When Mg/Al(100) (single adatom) is calculated with transition-state theory on r²SCAN+rVV10 (remark: this method missed its lab check on barriers; the prefactor is assumed, and may be tenfold off), the rate constant k_ex(25 °C) per path for exchange with a surface atom is 4.9e+06 s⁻¹, the rate constant k_ex(100 °C) per path for exchange with a surface atom is 8.7e+07 s⁻¹, the rate constant k_ex(250 °C) per path for exchange with a surface atom is 2.3e+09 s⁻¹ and the rate constant k_ex(400 °C) per path for exchange with a surface atom is 1.4e+10 s⁻¹.
We ran transition-state theory on PBEsol with r²SCAN+rVV10's prefactor on Ti/Cu(110) (single adatom) (remark: the same calculation in r2SCAN+rVV10 missed its lab check on barriers; the adatom is metastable, as it's lower once it enters or rearranges the surface; the prefactor is assumed, and may be tenfold off; only a scale, as the barrier is under 3 kT) and found that its rate constant k_ex(400 °C) per path for exchange with a surface atom is 1.4e+11 s⁻¹.
When an adsorbed W monomer on compressively strained Au(111) (3%, biaxial) is calculated with transition-state theory on PBEsol with r²SCAN+rVV10's prefactor (remark: not checked against measurements; the adatom is metastable, as it's lower once it enters or rearranges the surface; the prefactor is assumed, and may be tenfold off), the rate constant k_ex(25 °C) per path for exchange with a surface atom is 7.1e+06 s⁻¹, the rate constant k_ex(100 °C) per path for exchange with a surface atom is 8.7e+07 s⁻¹, the rate constant k_ex(250 °C) per path for exchange with a surface atom is 1.5e+09 s⁻¹ and the rate constant k_ex(400 °C) per path for exchange with a surface atom is 7.3e+09 s⁻¹.
We ran transition-state theory on r²SCAN+rVV10 with PBEsol's prefactor on the Mo monomer on a monolayer of Ru strained pseudomorphically to W(110) (remark: not checked against measurements; a lower route may have been missed; the slab's magnetism may be an artefact; the clean slab's structure differs between functionals; the added element's arrangement is assumed; the prefactor is assumed, and may be tenfold off) and found that its rate constant k_ex(25 °C) per path for exchange with a surface atom is 0.68 s⁻¹, its rate constant k_ex(100 °C) per path for exchange with a surface atom is 250 s⁻¹, its rate constant k_ex(250 °C) per path for exchange with a surface atom is 210000 s⁻¹ and its rate constant k_ex(400 °C) per path for exchange with a surface atom is 8.7e+06 s⁻¹.
We ran transition-state theory on r²SCAN+rVV10 on Fe/Mo(211) (single adatom) (remark: this method missed its lab check on barriers; the slab's magnetism may be an artefact; the prefactor is assumed, and may be tenfold off) and found that its rate constant k_ex(25 °C) per path for exchange with a surface atom is 9.9e-16 s⁻¹, its rate constant k_ex(100 °C) per path for exchange with a surface atom is 3.3e-10 s⁻¹, its rate constant k_ex(250 °C) per path for exchange with a surface atom is 0.00065 s⁻¹ and its rate constant k_ex(400 °C) per path for exchange with a surface atom is 2.0 s⁻¹.